## orthorhombic Sc<sub>3</sub>GeSe<sub>2</sub> (space group Immm)
r2SCAN results
volume: 20.7 Å³/atom

## tetragonal GdTaGe (space group P4/nmm)
r2SCAN results
energy of formation: -0.68 eV/atom

## monoclinic Zr<sub>2</sub>Ta<sub>2</sub>C<sub>3</sub> (space group C2/m), (31-1) surface
r2SCAN results
surface energy: 2.07 J/m2

## Ta3Ni7 (space group P-1)
r2SCAN results
shear modulus: 72 GPa
Young's modulus: 197 GPa

## monoclinic Y<sub>2</sub>WO<sub>6</sub>, (102) surface
r2SCAN results
surface energy: 1.18 J/m2

## NaNiPt2O6 (space group C2/m)
r2SCAN results
remark: the magnetic order is undecided
net moment: 0.00 μB/atom

## BiMn2O6 (space group P-31m)
HSE06 results
computed band gap: 1.34 eV

## tetragonal ZnCN<sub>2</sub> (space group I-42d)
r2SCAN results
depth of the self-trapped hole's level: 0.81 eV
hole self-trapping energy: 0.17 eV

## anatase TiO<sub>2</sub>, native oxygen interstitial
r²SCAN, against HSE06's band edges results
defect's donor level, below the conduction-band bottom: 2.57 eV
defect's acceptor level, above the valence-band top: 2.71 eV
defect's deepest level, from the nearer band edge: 1.06 eV

## Ra2Nb5O9 (space group P4/mmm)
r2SCAN results
shear modulus: 115 GPa
Young's modulus: 288 GPa

## telluronevskite (Bi3TeSe2) (space group P-3m1)
r²SCAN+D4 results
energy of formation: -0.32 eV/atom

## monoclinic Cs<sub>2</sub>SiSe<sub>4</sub> (space group C2/m)
a learned potential, on slabs that it relaxed and DFT didn't results
mean surface energy of the equilibrium shape, from slabs that a learned potential relaxed and DFT didn't: 0.22 J/m²
share of the equilibrium shape on its main form of face, from slabs that a learned potential relaxed and DFT didn't: 33 %
flatness of the equilibrium shape, from slabs that a learned potential relaxed and DFT didn't: 1.11
elongation of the equilibrium shape, from slabs that a learned potential relaxed and DFT didn't: 1.37
sphericity of the equilibrium shape, from slabs that a learned potential relaxed and DFT didn't: 0.888

## V5Te4 (space group C2/m), (20-1) surface
PET-MAD results
adsorption energy of whole H2 by a learned potential, which relaxed the structures: -0.18 eV

## orthorhombic Mg<sub>3</sub>CdS<sub>4</sub> (space group Pmn2<sub>1</sub>)
r2SCAN results
volume: 23.3 Å³/atom

## tetragonal Ca<sub>2</sub>VPt<sub>7</sub>P<sub>3</sub> (space group I-4m2), (116) surface
RPBE results
adsorption energy of H by RPBE: -0.32 eV
adsorption energy of S by RPBE: -1.514 eV
adsorption energy of H less that of S by RPBE: 1.19 eV

## rhombohedral Bi<sub>2</sub>TeS<sub>2</sub> (space group R3m)
r2SCAN results
holes' distance to the next band at their edge: 0.61 eV